Computed values

Crystal & Symmetry & Case & Method & Remark & Result & observed \\
\hline
HfTiN & Cmmm & (100) surface & r²SCAN & - & E$_{vac}$ − E$_F$ 3.62 eV & - \\
orthorhombic SrB$_4$O$_7$ & Pmn2$_1$, no. 31 & - & r²SCAN & - & ΔH$_f$ -2.82 eV/atom & formation enthalpy = -3332.6 kJ/mol (orthorhombic, 298 K) \\
(131)-oriented orthorhombic SrAuAl$_4$ surface & Cmcm, no. 63 & - & r²SCAN & - & surface energy 0.88 J m-2 & - \\
trigonal Co$_3$GeSi$_5$ & P$\bar{3}$m1, no. 164 & - & r²SCAN & - & ΔH$_f$ -0.32 eV/atom & - \\
rhombohedral AgIrS$_2$ & R3m, no. 160 & - & HSE06 & - & ΔH$_f$ -0.41 eV/atom & - \\
Ca2Ru2O7 & P21 & - & HSE06, on the structure from r²SCAN, of the electrons alone, at long wavelengths & - & refractive index 2.614; optical anisotropy Δn 0.255 & - \\
(111)-oriented cubic Sr$_6$Sn$_2$NH surface & Fm$\bar{3}$m, no. 225 & - & r²SCAN & - & ionization potential (IP) 3.03 eV & - \\
Cu2Ti3O8 & C2/m & - & Boltzmann equation in r²SCAN+U & without scattering by spins & κ$_L$,max/κ$_L$,min at 300 K from the r²SCAN+U phonon BTE 1.40; lowest directional κ$_L$ at 300 K (r2SCAN+U, phonon BTE) 2.96 W m-1 K-1; average lattice thermal conductivity at 300 K from the Boltzmann transport equation with r2SCAN+U 3.69 W m-1 K-1; r2SCAN+U direction-averaged lattice thermal conductivity κ$_L$ for 20 nm grains at 300 K 2.3 W m-1 K-1 & - \\
tetragonal Pd$_4$Cu$_2$AgH$_3$ & I4mm, no. 107 & - & r²SCAN+rVV10 & - & V/N 10.6 A^3/atom & - \\
tetragonal AgCuHgGeTe$_4$ & I$\bar{4}$, no. 82 & - & r²SCAN & - & V/N 30.4 A^3/atom & - \\
BaLaSn2SiP3S12 & P1 & - & SCAN & - & net magnetic moment μ 0.00 μ_B/atom & - \\
HgCdAs2P2 & P41 & - & r²SCAN & - & bulk modulus K 55 GPa & - \\
tetragonal TiIn$_3$ & I4/mmm, no. 139 & - & r²SCAN & - & bulk modulus K 83 GPa & - \\
tetragonal HfTi$_2$TaN$_4$ & I4/mmm, no. 139 & - & r²SCAN & - & V/N 10.4 A^3/atom & - \\
cubic Na$_3$Bi & Fm$\bar{3}$m, no. 225 & - & r²SCAN+rVV10 & - & ΔH$_f$ -0.50 eV/atom & Na3Bi (P63/mmc): formation enthalpy = -191 kJ/mol \\
monoclinic Pb$_2$Y$_3$SbTe$_8$ & C2/m, no. 12 & - & r²SCAN, of the electrons alone, at long wavelengths & - & optical anisotropy Δn 0.247; refractive index 3.285 & - \\
monoclinic MgAu$_2$O$_4$ & P2$_1$/c, no. 14 & - & r²SCAN with the gap of HSE06, with independent particles & - & k$_{film}$(193 nm) 1.29; film n at 193 nm 2.23 & - \\
tetragonal Ta$_4$N$_5$ & I4/m, no. 87 & - & r²SCAN+rVV10, from the optical spectrum & - & conduction-electron plasma energy 5.38 eV & - \\
CuAl3Sb2Te2 & Pmc21 & (010) surface & r²SCAN & - & ionization potential (IP) 4.91 eV & - \\
orthorhombic RuS$_2$ & Pnnm, no. 58 & - & r²SCAN & - & net magnetic moment μ 0.00 μ_B/atom & - \\
CsRb2Hf3Ge3TaO16 & Cmc21 & (101) surface & r²SCAN & perhaps lowered by a distortion & surface energy 0.84 J m-2 & - \\
rocksalt LaP & - & - & r²SCAN+rVV10 & - & net magnetic moment μ 0.00 μ_B/atom & - \\
triclinic (C$_2$H$_6$)(CH$_4$)(HCl)$_2$(PBrF$_2$) & P1, no. 1 & (10$\bar{1}$) slab & r²SCAN+rVV10 & - & surface energy 0.06 J m-2 & - \\
orthorhombic AuTa$_3$O$_8$ & Ibam, no. 72 & - & r²SCAN & - & G 96 GPa; Young's modulus 255 GPa & - \\
monoclinic VO$_2$F & C2/m, no. 12 & - & r²SCAN+U & - & calculated minimum direct band gap 1.73 eV & - \\
triclinic ordered Cs$_{0.5}$Li$_{0.5}$BeI$_{1.5}$Br$_{0.5}$Cl & P1, no. 1 & - & r²SCAN+rVV10 & - & ρ 3.75 g/cm3; E$_{hull}$ (compound itself excluded from the hull) 29 meV per atom; E$_{coh}$ 3.27 eV/atom & - \\
InBi3 & Im-3m & - & r²SCAN+rVV10 & - & V/N 32.0 A^3/atom & - \\
monoclinic SrHfV$_2$MoO$_{11}$ & Cc, no. 9 & - & r²SCAN & - & ΔH$_f$ -2.82 eV/atom & - \\
orthorhombic ordered NiHg$_{0.5}$Cd$_{0.5}$ & Fdd2, no. 43 & - & r²SCAN & - & ΔH$_f$ 0.07 eV/atom & - \\
orthorhombic Li$_2$Ti$_3$Pt$_2$AuAl$_3$ & Imm2, no. 44 & - & HSE06 & - & calculated band gap E$_g$ 1.38 eV & - \\
triclinic HgVO$_3$ & P$\bar{1}$, no. 2 & - & DD-r²SCANH with spin-orbit coupling & - & difference between the lowest direct and fundamental band gaps (E$_{dir}$ − E$_g$) in DD-r2SCANH 0.18 eV & - \\
tetragonal In$_2$BiTe & P4/mmm, no. 123 & - & r²SCAN & - & G 24 GPa; Young's modulus 61 GPa & - \\